r2SCAN+rVV10 gives diamond(100)-(2×1), with one H on each dimer atom, after adsorbing 15.8 O per nm² (1.01 nm² surface cell) (remark: this method missed its lab check on level shifts) a change in vacuum level on surface modification, aligned to the potential in the slab interior of 2.17 eV.

rev-vdW-DF2//r2SCAN+rVV10 predicts that initially bare tetragonal SrTiO3(001), SrO-ended, after replacing 7.4 O per nm² by 2 Cl each (1.21 nm² cell) (remark: a rebuilt layer, which a real surface needn't reach) has a change in vacuum level on surface modification, aligned to the potential in the slab interior of 4.06 eV.

RPBE//r2SCAN+rVV10 predicts that originally adsorbate-free Si(111) in the (2×2) adatom/rest-atom reconstruction, with 10.4 I nm⁻² added by adsorption (1.53 nm² surface cell) (remark: a rebuilt layer, which a real surface needn't reach; r2SCAN+rVV10 missed its lab check on level shifts) has a change in vacuum level on surface modification, aligned to the potential in the slab interior of 0.51 eV.

HSE06//r2SCAN+rVV10 gives the 4H-SiC(0001) surface with every top-layer Si capped by one H, after 9.2 H per nm² are exchanged for Br (0.98 nm² surface cell) (remark: a rebuilt layer, which a real surface needn't reach; on the hexagonally stacked one of this polytype's two terraces; r2SCAN+rVV10 missed its lab check on level shifts) a change in vacuum level on surface modification, aligned to the potential in the slab interior of 0.37 eV.

HSE06//r2SCAN+rVV10 predicts that a rearranged form of fluorinated α-Al2O3(1-102), with terminal F and bridging F, after replacing 0.8 O per nm² by 2 F each (1.22 nm² surface cell) (remark: a rebuilt layer, which a real surface needn't reach) has a change in vacuum level on surface modification, aligned to the potential in the slab interior of 0.93 eV.

RPBE//r2SCAN+rVV10 gives Ge(111):Cl with one Cl on every top-layer Ge atom, plus 9.6 adsorbed Cl per nm² (1.25 nm² surface cell) (remark: a rebuilt layer, which a real surface needn't reach; r2SCAN+rVV10 missed its lab check on level shifts) a change in vacuum level on surface modification, aligned to the potential in the slab interior of 0.47 eV.

RPBE//r2SCAN+rVV10 predicts that initially bare α-MoO3(010), after replacing 7.0 O per nm² by S (1.29 nm² cell) (remark: the slab may be too thin) has a change in vacuum level on surface modification, aligned to the potential in the slab interior of -0.87 eV.